Simulation summary

[HSE06 + SOC] cubic double perovskite Ba₂ScTaO₆, conduction-band electrons: Seebeck coefficient α for a doping density of 1e+18/cm³ at 600 K = -646 uV/K, Seebeck coefficient α for a doping density of 1e+19/cm³ at 600 K = -449 uV/K, Seebeck coefficient α for a doping density of 1e+20/cm³ at 600 K = -260 uV/K, Seebeck coefficient α for a doping density of 1e+21/cm³ at 600 K = -114 uV/K
[r2SCAN + SOC] NaTbSe₂ (R-3m), conduction-band electrons: Seebeck coefficient α for a doping density of 1e+18/cm³ at 600 K = -617 uV/K, Seebeck coefficient α for a doping density of 1e+19/cm³ at 600 K = -419 uV/K, Seebeck coefficient α for a doping density of 1e+20/cm³ at 600 K = -228 uV/K, Seebeck coefficient α for a doping density of 1e+21/cm³ at 600 K = -79 uV/K
[r2SCAN + SOC] SrSi₆N₈ (Imm2), p-type carriers: Seebeck coefficient α for a doping density of 1e+18/cm³ at 600 K = 761 uV/K, Seebeck coefficient α for a doping density of 1e+19/cm³ at 600 K = 563 uV/K, Seebeck coefficient α for a doping density of 1e+20/cm³ at 600 K = 365 uV/K, Seebeck coefficient α for a doping density of 1e+21/cm³ at 600 K = 171 uV/K
[HSE06 + SOC] BiAsSe₃ (R3m), p-type carriers: Seebeck coefficient α for a doping density of 1e+18/cm³ at 600 K = 472 uV/K, Seebeck coefficient α for a doping density of 1e+19/cm³ at 600 K = 424 uV/K, Seebeck coefficient α for a doping density of 1e+20/cm³ at 600 K = 242 uV/K, Seebeck coefficient α for a doping density of 1e+21/cm³ at 600 K = 85 uV/K